| Compound | Space group | Case | Functional | Remark | Result |
|---|---|---|---|---|---|
| c-boron phosphide | - | nickel interstitial defect (Ni_i), charge +1, 1 unpaired electron, no free-carrier scattering | r2SCAN + T-matrix and Boltzmann transport | this method missed its lab check on dopants that give free carriers; leaves out scattering by the defect's spin or reorientation; sensitive to a small gap between the defect's levels | threshold defect concentration (lowering the lattice thermal conductivity at 300 K by 10%) 1.5e+18 cm⁻³; threshold defect concentration (lowering the lattice thermal conductivity at 300 K by 50%) 3.7e+19 cm⁻³ |
| Al-O cleavage reaction in the wet etch of Al silicate by aqueous OH⁻ (model cluster Al(OH)2(H2O)-OSi(OH)3) | - | 3 further explicit waters, etchant at 1 mol/L, hydrolysis | LC-ωPBE-D3(BJ)/SMD//B3LYP-D4 | this method missed its lab check; the change with temperature is unreliable; the metal has fewer neighbors than in many solids, so may react far more easily than its film; the metal may hold too few waters; ωB97M-V's barriers on metals are below measured ones; forms with a further bridge, which can be much lower, were left out | log10 of the Eyring rate per bond in s⁻¹ (80 °C, 1 mol/L of etchant) 4.8 |
| H-terminated Ge(110) (one H per surface Ge atom) | - | etch step (*Ge)(*GeH)2GeH + NH3(g) → (*GeH)2GeH(NH2) + *GeH (NH3 breaking the Ge-Ge back bond), 1.36 nm² cell | rev-vdW-DF2//r2SCAN+rVV10 | not checked against measurements | adsorption energy before reaction (negative if bound) -0.16 eV; reaction energy (from the separated reactants to the product) 0.81 eV; reaction energy (from the separated reactants to the product, at the best site found) 0.74 eV |
| a-In-Zn-O (cation ratio In:Zn = 1:2) | - | Zn atom (neighbours O at 1.95, 1.97 and 2.04 Å; H at 1.71 Å; nearest metal Zn at 2.89 Å; 1.71 Å from the defect) at an O vacancy holding one H (charge -1; as H on metal; the missing O was bonded to 2 In and 2 Zn; nearest metals Zn at 1.9 Å, In at 2.1 Å, In at 2.3 Å, Zn at 2.7 Å and Zn at 3.2 Å) | r2SCAN | such values missed their lab check; a learned potential made the glass; it may ionize in a larger cell; metals trap two of the electrons, and in HSE06 such forms are almost never as stable as charge +1 | quadrupole coupling C_Q of ⁶⁷Zn 23.2 MHz; field-gradient asymmetry η 0.61 |
| bixbyite In2O3 | Ia-3 | Ga on In's site next to interstitial O, charge +1, spin 1/2, on the In site with 6 O at a mean 2.19 Å, about C1 symmetry, nucleus: Ga with 6 O at 1.90 to 2.21 Å, part of the defect, 2.01 Å from the atom with the most spin | HSE06 | - | quadrupole coupling eQVzz/h of ⁶⁹Ga 26.1 MHz; field-gradient asymmetry η 0.69; net spin on the atom (in its Voronoi cell) -0.005 electrons; net s spin on the atom (in its PAW sphere) -0.002 electrons; net p spin on the atom (in its PAW sphere) -0.004 electrons; net d spin on the atom (in its PAW sphere) -0.001 electrons |
| neutral complex [Hf(C7H4O3)(OH)2(H2O)3] in water | - | distorted capped trigonal prismatic, singlet, ligand bound by 1 carboxyl O and 1 phenolic O; ligand, in any protonation state: salicylate | B3LYP-D4/C-PCM with no outer waters | - | highest harmonic wavenumber 3833 cm-1 |
| CH on Al/Co-terminated CoAl(110) with 3.3 preadsorbed Al(CH3) per nm² | - | 0.91 nm² cell | RPBE//rev-vdW-DF2 | the same calculation in rev-vdW-DF2 missed its lab check on clean surfaces | formation energy (against CH4(g) and H2(g)) 1.27 eV; change in adsorption energy from the clean surface (positive if weaker) 0.03 eV |
| shorted MIM capacitor with a wurtzite Al0.67Sc0.33N(0001) dielectric and Au(001) electrodes | - | 8 cation planes thick, ordered alloy with zigzag chains of the rarer cation, fcc Au strained to fit the film, abrupt single-domain model, planes counted from the interface that the polarization points away from | r2SCAN+rVV10 | not checked against measurements | out-of-plane polar cation-anion offset in cation plane 1 0.41 Å; out-of-plane polar cation-anion offset in cation plane 2 0.47 Å; out-of-plane polar cation-anion offset in cation plane 3 0.48 Å; out-of-plane polar cation-anion offset in cation plane 4 0.48 Å; out-of-plane polar cation-anion offset in cation plane 5 0.48 Å; out-of-plane polar cation-anion offset in cation plane 6 0.47 Å |
| a-In-Mg-Zn-O (In:Mg:Zn = 3:1:2) containing an H_i defect | - | mean over sites, Fermi level at the conduction band minimum, against ½H2 | HISS | a learned potential made the glass; not checked against measurements | formation energy (charge +1) -0.53 eV; formation energy (charge -1, counting only the hydride at -1) 0.76 eV |
| gas-phase ligand exchange Ti(N(CH3)2)2Cl2 + Al(CH3)3 → Ti(N(CH3)2)(CH3)Cl2 + Al(N(CH3)2)(CH3)2 | - | - | ωB97M-V//ωB97X-D3(BJ) | not checked against measurements; the saddle lies below the separated products | activation enthalpy at 298 K (from separated reactants, singlet path) -3.1 kJ/mol |
| amorphous SiO2 of low density | - | reaction Si-O + H2 → Si-H + H-O of one molecule with one Si-O bond, at one 1.61 Å bond picked as typical, with the attacked Si bonded to 4 O, and the leaving O to 2 Si at an angle of 125° to the bond | r2SCAN+rVV10 | the glass is a bond-switching model; leaves out any barrier to the bond's final parting | zero-point correction to the transition-state energy (relative to the free gas and the empty glass) 0.15 eV |
| a shorted capacitor of wurtzite Al0.67Sc0.33N (0001) between Ru(0001) electrodes | - | 8 cation planes thick, ordered alloy with zigzag chains of the rarer cation, hcp Ru strained to fit the film, abrupt single-domain model, with 1/3 N added for each outermost cation at its top interface, polarized away from the top interface | LDA on r2SCAN+rVV10 geometries | not checked against measurements | out-of-plane electric field in the film (negative if it opposes the polarization) -1.5 MV/cm |
| Si0.5Ge0.5(100)(2×1) with two H per dimer (one on each atom) | - | etch step (*Ge)2(*SiH)Ge• + C2F6(g) → (*Ge)2(*SiH)GeF + CF3(CF2)(g) (the dangling bond taking F from C2F6), 1.22 nm² cell | transition-state theory on rev-vdW-DF2//r2SCAN+rVV10 | r2SCAN+rVV10 missed its lab check on barriers; one random arrangement of the alloy; semilocal DFT tends to lower or remove radicals' barriers | log10 of the rate of crossing the barrier in s⁻¹ (from the gas at 1 Torr, per free site, 25 °C) -12.5; log10 of the rate of crossing the barrier in s⁻¹ (from the gas at 1 Torr, per free site, 250 °C) -6.0; log10 of the rate of crossing the barrier in s⁻¹ (from the gas at 1 Torr, per free site, 600 °C) -2.3; log10 of the rate constant of crossing the barrier in s⁻¹ (from the adsorbed state, 25 °C) -4.5; log10 of the rate constant of crossing the barrier in s⁻¹ (from the adsorbed state, 250 °C) 3.1 |
| pristine m-ZrO2(001) | - | ordered monolayer of the amine C10H6F17N (R-NH2 → RNH2*, R = 1H,1H,2H,2H-perfluorodecyl), 2.48 molecules per nm², 2 per cell | rev-vdW-DF2 | not checked against measurements; the surface may rebuild to a lower form; includes a rearrangement of the surface | reaction energy per molecule (from the uncoated surface and the gas, negative if favourable) -2.10 eV; reaction energy per area (from the uncoated surface and the gas, negative if favourable) -5.2 eV/nm² |
| 2H-phase WSe2 (P63/mmc) with 4.17% Ti-for-W substitution (dopant concentration 6.7×10²⁰ cm⁻³) | - | bulk layered crystal, periodic array of neutral dopants, at the undoped r2SCAN+rVV10 lattice, no spin-orbit coupling | TASK on r2SCAN+rVV10 geometries | not checked against measurements; its carriers are neither clearly free nor bound; the valence band edge is ill-defined | theoretical mean energy of the minority-spin impurity band in the gap (above the valence band edge) 0.17 eV; theoretical bottom of the minority-spin impurity band in the gap (above the valence band edge) 0.12 eV; theoretical top of the minority-spin impurity band in the gap (above the valence band edge) 0.27 eV; filling of the minority-spin impurity band in the gap 0.0 %; share on Ti of the minority-spin impurity band in the gap 15 %; share on Ti's neighbors of the minority-spin impurity band in the gap 11 % |
| β-Si3N4(0001) with 6.0 NH2 and 6.0 NH per nm² | - | band of the symmetric N-H stretch of weakly hydrogen-bonded NH2 bonded to Hf and Si (the higher in wavenumber of 2 such; one mode per cell) at the reacting site before the step N-HfCl(NH2)2* + NH3 → N-Hf(NH2)3* + HCl (earlier: HfCl4 binds at N-H and loses Cl as HCl, then NH3 replaces the grafted group's Cl with NH2, releasing HCl (twice)), 1.5 nm² cell | PBEsol | not checked against measurements; rough, from few k-points | infrared intensity (per cell, summed over both in-plane directions) 60 km/mol |
| monoclinic HfO2(001) film on an amorphous SiO2 substrate | - | O atom (bonded to 2 Si at 1.62 to 1.65 Å with an angle of 119°; 5.2 Å from the defect's centre; 1.2 Å into the amorphous SiO2 from the interface) at an O vacancy (charge -2; 2.5 Å into the monoclinic HfO2 from the interface) in a stack | HSE06 | one small model of the interface | intrinsic-atomic-orbital (IAO) charge of O (ground state) -0.93 e |
| amorphous multicomponent oxide with In, Ga and Zn cations in a mole ratio of 2:1:3 | - | Zn atom (neighbours O at 1.99, 2.01 and 2.07 Å; H at 1.66 Å; nearest metal Zn at 2.88 Å; 1.66 Å from the defect) at interstitial H (charge -1; as H on metal; nearest metals Zn at 1.7 Å, Zn at 1.7 Å, Zn at 2.6 Å, Zn at 2.7 Å and Zn at 3.0 Å) | LAK ΔSCF on r2SCAN geometries | not checked against measurements; a learned potential made the glass; usually not the lowest form at this charge; includes a lasting rearrangement of the glass; without the cell's charged background, about 0.2 eV higher per unit of positive charge | core-level Zn 2p binding-energy shift (relative to its element's mean in the defect-free film) 0.13 eV |
| substitutional Ti on W sites at the (114)[1-10] symmetric tilt grain boundary of C11b-WSi2 | - | substituting on the most open W site, one solute atom per 0.82 nm² | r2SCAN | not checked against measurements | segregation energy from a substitutional site in bulk WSi2 (negative if bound) -0.40 eV |
| VSi2 | P6222 | P trapped at a vacancy of Si, P next to 5 V and 9 Si, including the vacancy's formation, P taken from PH3 with release of H2, removed Si referred to the pure element | PBEsol on rescaled r2SCAN geometries | not checked against measurements | solution energy (without zero-point energy) -0.19 eV; solution energy (with zero-point energy from r2SCAN) -0.37 eV |
| CO* → C* + O* on mixed Ni/Si-terminated NiSi(111) with 8.6 CO/nm² preadsorbed | - | 1.16 nm² cell | harmonic transition-state theory on rev-vdW-DF2 | this method missed its lab check on clean surfaces' barriers; the layer rearranges into a higher form than its reference, and a lower one may exist; the barrier may be far too high, as the path may not begin at the reactant's lowest pose; the surface itself rearranges | log10 of the forward rate constant in s⁻¹ (200 °C) -2.2; log10 of the forward rate constant in s⁻¹ (300 °C) 0.4; log10 of the forward rate constant in s⁻¹ (400 °C) 2.2 |
| the product complex of the gas-phase ligand exchange TaH2(CH3)Cl2 + SiH4 → TaH3Cl2 + SiH3CH3 | - | singlet | r2SCAN-D4//ωB97X-D3(BJ) | not checked against measurements | enthalpy at 298 K relative to the separated reactants -28.1 kJ/mol |
| the reaction Al(CH3CH(CH2)CH3)3* → Al(CH3CH(CH2)CH3)2* + CH3CH(CH2)CH3* on Al-terminated RuAl(100) precovered with 2.5 (Cp) per nm² | - | 1.61 nm² cell | rev-vdW-DF2 | - | Al-C distance in the transition state (breaking bond) 2.35 Å; magnitude of the transition state's imaginary frequency (rigid slab) 417 cm-1; net Bader charge on the adsorbate in the transition state -0.02 e; zero-point correction to the forward barrier -0.02 eV |
| rhombohedral lanthanum aluminate | - | Be_i diffusion, path: the lowest for long-range travel, charge +2 | PBEsol | not checked against measurements | migration barrier 1.00 eV |